With HSE06 on r2SCAN geometries, we obtain for an O atom (bonded to 2 In and 2 Zn; 3.37 Å from the defect) at an O vacancy (charge 0; the missing O was bonded to 1 In and 3 Zn; nearest metals Zn at 1.5 Å, Zn at 1.7 Å, In at 1.9 Å, Zn at 2.5 Å and Zn at 3.6 Å) in a-In–Ga–Zn–O with cation ratio In:Ga:Zn = 1:1:4 (remark: such values missed their lab check; a learned potential made the glass) a C_Q (e²qQ/h) of ¹⁷O of 1.94 MHz.
With r2SCAN ΔSCF on r2SCAN+rVV10 geometries, we obtain for a surface Al atom (bonded to 3 O, and to F of the adsorbate; 0.2 Å above the adsorbate-free surface's top heavy atom) beside intact adsorbed octafluorocyclobutane on Al2O3(0001) (α phase, clean surface) (θ = 0.73 nm⁻²) (remark: its lab check passed, but had no case like this) an Al 2p3/2 chemical shift referenced to the substrate's own Al 2p3/2 line of 0.38 eV, an initial-state component of the Al 2p3/2 binding energy shift with respect to the substrate line of -0.06 eV and an Al 2p3/2 final-state shift vs. the substrate line of 0.44 eV.
With ωB97M-V without VV10//ωB97X-D3(BJ), we obtain for gaseous Mo(PF3) (name: (trifluorophosphine)molybdenum) (remark: not checked against measurements; a ground state's spin is unsure) a rotationally averaged electronic polarisability in the static limit of 13.3 Å3.
With r2SCAN+rVV10, we obtain for the reaction P=O + NH3 → P(NH2)-OH of one molecule with one P=O bond in P-doped silica glass (PSG, atomic P/Si = 1/8, Si32P4O74 supercell) (at one representative 1.46 Å bond, attacked P with P–O bond lengths of 1.46, 1.55, 1.57 and 1.58 Å, double-bonded O bound to 1 P) (remark: this method missed its lab check on reaction energies; the glass is a bond-switching model) a reaction energy ΔE referenced to the isolated molecule and the bare glass, negative if favorable of 0.71 eV.
Calculations on an In atom (bonded to 4 O at 2.03 to 2.15 Å) in In-Zn-O in the amorphous phase (In:Zn at. ratio 1:2) (melt-quench model no. 2, without defects) with LAK on r2SCAN geometries (remark: such values missed their lab check, which had only other elements; a learned potential made the glass) yield a ¹¹⁵In NQCC (C_Q) of 213 MHz.
With HSE06 on r2SCAN+rVV10 geometries, we obtain for perovskite GdScO3 ((001) film at +1% biaxial strain, space group P21/m) (remark: not checked against measurements; 4f levels left out) a calculated band gap of 6.33 eV.
Calculations on nitrogen incorporated in place of oxygen in a low-density amorphous InGaZnO4 network (mass density 5.24 g/cm³) (at an O position whose bonds measured 1.80 and 1.87 Å to Ga and 1.95 Å to Zn before the defect was introduced) with DD-PBE0 (remark: a learned potential made the glass; not checked against measurements, and a related check on crystals missed; a single hole may be bound too weakly; one site in one model) yield an effective correlation energy U_eff of 1.05 eV.
With r2SCAN ΔSCF on r2SCAN+rVV10 geometries, we obtain for an O atom (in C9H21O3Ti; bonded to C and Ti, and to Hf of the surface; one of 2 alike) of the adsorbed product of the step O-H* + Ti(OiPr)4 → O-Ti(OiPr)3* + iPrOH on hydroxylated monoclinic HfO2(-111), with 2.3 terminal OH and 2.3 bridging OH per nm² (coverage 0.76 per nm²) (remark: not checked against measurements; the product may have lower forms) a core-level O 1s binding-energy shift (relative to O bonded to C and Ti in gaseous Ti(OiPr)4) of -0.07 eV, an initial-state part of the O 1s shift (relative to O bonded to C and Ti in gaseous Ti(OiPr)4) of 0.94 eV and a final-state (screening) part of the O 1s shift (relative to O bonded to C and Ti in gaseous Ti(OiPr)4) of -1.01 eV.
Calculations on gaseous CrO2Cl (name: chlorodioxochromium) with ωB97X-D3(BJ) yield a zero-point energy of 0.204 eV.
With RPBE ΔSCF on r2SCAN+rVV10 geometries, we obtain for a surface W atom (bonded to 10 W, and to 2 C of the adsorbate; 0.1 Å below the adsorbate-free surface's top heavy atom) beside intact adsorbed Mo(CO)6 on bare (110)-oriented tungsten surface (θ = 0.88 nm⁻²) (remark: its lab check passed, but had no case like this; at best metastable, as a reacted form is lower) a W 4f7/2 binding energy (referenced to the Fermi level, calibrated to one measured line) of 30.98 eV and a W 4f7/2 chemical shift referenced to the substrate's own W 4f7/2 line of -0.41 eV.
Calculations on the transition state of the gas-phase ligand exchange Rh(CH2CHCH2)3 + Al(C2H5)3 → Rh(CH2CHCH2)2(C2H5) + Al(CH2CHCH2)(C2H5)2 (singlet path, step 1 of 2) with ωB97X-D3(BJ) yield a modulus of the imaginary frequency ω‡ of 469 cm-1 and a sum of Hirshfeld charges on the atoms of the first reactant of 0.17 e.
Calculations on the aqueous oxidation of the Ge-H bond of GeH(GeH3)2-H (a cluster model of germanium) by H2O2 with HCl (concerted oxidation pathway, 3 extra explicit waters, 1 mol L⁻¹ pre-associated etchant) with LC-ωPBE-D3(BJ)/SMD//B3LYP-D4 (remark: this method missed its lab check; B3LYP-D4 and ωB97M-V disagree, so the saddle may be misplaced; ωB97M-V's barriers for Ge and SiGe are far above those from measured etch rates) yield a Gibbs energy of activation at 25 °C taken as the largest increase from the reactants or any preceding minimum of 145.3 kJ/mol and a log₁₀(k_TST/s⁻¹) per bond (25 °C, [preassociated etchant] = 1 M) of -12.7.
Calculations on the gas-phase dissociation Sb(SiMe3)3⁺ → Sb(SiMe3)2⁺ + SiMe3 with ωB97M-V//ωB97X-D3(BJ) (remark: not checked against measurements; a ground state's spin is unsure) yield a dissociation energy at 0 K of 3.25 eV.
Calculations on interstitial manganese (Mn_i) diffusion in dimolybdenum nitride [I41/amd] with r²SCAN yield a QB(Mn, TS) from Bader charge analysis of 0.26 e, a local magnetic moment on Mn in the transition state of 1.55 μB, a relaxation volume at the saddle point of 15.1 Å3, a nearest manganese-nitrogen distance at the transition state of 2.04 Å and a nearest manganese-molybdenum distance at the transition state of 2.13 Å.
Calculations on bis(cyclopentadienyl)ruthenium adsorbed on OH-terminated amorphous Ta2O5 (4.7 OH nm⁻²) (1.27 nm² surface unit cell) with transition-state theory on r2SCAN+rVV10 (remark: not checked against measurements; one patch of a glass that a learned potential made; the slab has a lower form) yield an Arrhenius activation energy of molecular desorption at 250 °C of 1.03 eV, a log10 of the frequency factor for molecular desorption in s⁻¹ at 250 °C of 16.7, a common logarithm of k_des in s⁻¹ for the molecularly adsorbed species leaving intact at 150 °C of 4.4, a common logarithm of k_des in s⁻¹ for the molecularly adsorbed species leaving intact at 250 °C of 6.8, a common logarithm of k_des in s⁻¹ for the molecularly adsorbed species leaving intact at 350 °C of 8.3 and a common logarithm of k_des in s⁻¹ for the molecularly adsorbed species leaving intact at 450 °C of 9.5.
With r2SCAN + Boltzmann transport, we obtain for NbRh3 [P63/mmc] (remark: this method missed its lab check) an electron-phonon resistivity at 373 K along [100] of 14.4 uOhm cm, a ρc(373 K), phonon-limited of 13.2 uOhm cm and an orientationally averaged phonon-limited resistivity at 373 K of 13.9 uOhm cm.
With PBE0-D3(BJ)//ωB97X-D3(BJ), we obtain for the gas-phase ion-pair formation e⁻ + RuF4 → RuF3⁺ + F⁻ + e⁻ (remark: not checked against measurements; a ground state's spin is unsure) a thermodynamic threshold energy at 0 K of 10.84 eV.
With r2SCAN with half a core hole, we obtain for an O atom (neighbours Zn at 1.91 Å (which has 4 O), Zn at 1.98 Å (4 O), In at 2.10 Å (4 O); 1.74 Å from the defect) at an O vacancy (charge +2; the missing O was bonded to 2 In and 2 Zn; nearest metals In at 2.2 Å, Zn at 2.2 Å, Zn at 2.2 Å, In at 2.3 Å and Zn at 3.6 Å) in amorphous In-Ga-Zn oxide (In:Ga:Zn = 5:1:6) (1 eV broadening, energy scale calibrated to ZnO's measured peak) (remark: such values missed their lab check; a learned potential made the glass; includes a lasting rearrangement of the glass) a photon energy of the 5th of 5 absorption maxima at the oxygen K edge of 544.3 eV.
With r2SCAN-D4//ωB97X-D3(BJ), we obtain for the reaction ZnCl(O2CH)(g) + e⁻ → Zn(O2CH)⁻(g, rearranged) + Cl(g) (remark: not checked against measurements) a thermodynamic threshold energy at 0 K of 2.51 eV.
Calculations on arsenic at the oxygen position (As_O) in beta-gallium sesquioxide [C2/m] (O site (CN = 3, 2 tetrahedral Ga neighbors), Q = -1, As off-site after relaxation, w/o free-carrier scattering, directional avg.) with HSE06 (partly with r2SCAN force constants) + T-matrix and Boltzmann transport (remark: the same calculation in r2SCAN missed its lab check on dopants that give free carriers; the defect's scattering is probably a little low) yield a lattice thermal conductivity at 300 K for a defect concentration of 1 × 10¹⁷ cm⁻³ of 16.2 W/m-K, a lattice thermal conductivity at 300 K for a defect concentration of 1 × 10¹⁸ cm⁻³ of 16.2 W/m-K, a phonon thermal conductivity at 300 K and a defect density of 1 × 10¹⁹ cm⁻³ of 15.6 W/m-K, a phononic thermal conductivity at 300 K with 1 × 10²⁰ defects per cubic centimeter of 12.3 W/m-K and a κ_lat(300 K) at a defect concentration of 1×10²¹ cm⁻³ of 6.36 W/m-K.
With r2SCAN+rVV10, we obtain for the coincidence interface of Mo(110) with N-terminated wurtzite AlN(000-1) (lattices matched 6:5 by surface cells, in-plane rotation 19.5°, AlN lattice strained to fit by 1.4% and -0.6%) (remark: not checked against measurements; an idealized interface) an energy per unit area to cleave the Mo just behind its interfacial layer of 6.20 J/m2.
With ωB97M-V//ωB97X-D3(BJ), we obtain for gaseous Sn(OMe)3 (name: trimethoxotin) an O 2p contribution to the hole orbital after ionisation without geometry relaxation of 40 %, a Sn 5s contribution to the hole orbital after ionisation without geometry relaxation of 27 %, a Sn 5p contribution to the hole orbital after ionisation without geometry relaxation of 21 %, a C 2p contribution to the hole orbital after ionisation without geometry relaxation of 4 % and a r.m.s. radius of the orbital that loses an electron on vertical ionisation of 2.0 Å.
With CCSD(T)//ωB97X-D3(BJ), we obtain for the gas-phase dissociative ionization e⁻ + CoF2Cl → CoFCl + F⁺ + 2 e⁻ (remark: not checked against measurements) a thermodynamic threshold energy at 0 K of 20.42 eV.
With r²SCAN, we obtain for an O atom (bonded to 3 In at 2.02 to 2.06 Å) in amorphous-phase In2O3 (melt-quench model no. 2, without defects) (remark: such values missed their lab check; a learned potential made the glass) a C_Q (e²qQ/h) of ¹⁷O of 5.49 MHz and an EFG asymmetry parameter η of 0.16.
With r²SCAN, we obtain for H interstitial at the asymmetric Σ75 (3 -4 0)/(2 -11 10) grain boundary in bcc Mo (52.2°) (MLIP stability rank 66/210 (rank 1 most stable), solute coverage 0.67 atoms/nm²) (remark: not checked against measurements) a solute energy relative to that at its most favourable site in bulk Mo (negative values indicate a segregation tendency) of -0.42 eV.
With r2SCAN + Landauer transport, we obtain for the bcc Mo(110) / FeB-type TiSi(010) junction (stacking from bottom to top, 14:3 coincidence cell, strain ≤ 1.6%, close-packed rows rotated by 1° from one crystal to the next) (remark: this method missed its lab check on sharp joins of pure metals; an idealized interface; it has moments that may be an artifact; a lower structure may exist) a resistance-area product of 5.09 fΩ m², a mean electron reflection probability for incidence from the lower Mo of 88.7 %, a ⟨R⟩ from the top TiSi side of 46.5 % and an area-normalized Landauer conductance of 0.1328 ×10¹⁵ S/m².
With ωB97M-V//ωB97X-D3(BJ), we obtain for gaseous V(OH)4⁺ (cation of: tetrahydroxovanadium) a ground-state multiplicity of 1.
Calculations on cerium at the silicon position (Ce_Si) in quartz (silicon(IV) oxide) [P3221] with HSE (remark: less sure for a partly filled d or f shell; the carriers may be the host's own; a charge may not be stable; the host's gap may be too narrow; not checked against measurements) yield an Ec − ε(2+/0) of 7.12 eV.
With ωB97M-V//ωB97X-D3(BJ), we obtain for the gas-phase dissociative ionization e⁻ + SiH3(SH) → SiH2(SH)⁺ + H + 2 e⁻ (remark: not checked against measurements) a thermodynamic threshold energy at 0 K of 11.03 eV.
With RPBE on rescaled rev-vdW-DF2 geometries, we obtain for B substituting for one Ta atom at a depth of 1.2 Å in Si-terminated TaSi2(10-12) (off-site relaxation of B) (remark: the same calculation in rev-vdW-DF2 missed its lab check on pure metals; metastable, as the impurity lies over 1 eV lower away from the site) a substitution energy of B for Ta (B referenced to gas-phase BH3 minus 3/2 H2, Ta to solid Ta) of 2.58 eV.
Calculations on AlMe3 adsorbed on Ge(100)-(2×1), with one OH and one H on each dimer, and every OH on the same side of the row (coverage 0.78 per nm², reacted: split into AlC2H7O (with OH from the surface, on O) and CH3 (on Ge), 1 Al-C bond opened) with RPBE-D3//r2SCAN+rVV10 (remark: not checked against measurements; counts from the monomer, though the vapour can be largely dimers; other products may be lower) yield an adsorption energy of the reacted state relative to the gas-phase molecule (negative if exothermic) of -2.29 eV.
With PBEsol + a wind-force scattering model, we obtain for the hop of a host Si atom into an adjacent Si vacancy in titanium disilicide [Fddd] (d = 2.79 Å, Δr = (0.5, -0.18, 0) in fractional coordinates, a < b < c setting) (remark: the same calculation in r2SCAN missed its lab check; its sign is often wrong in transition metals) a K (= Z*w·ρ, j ∥ jump direction, negative along the electron flow) of -273 uOhm cm.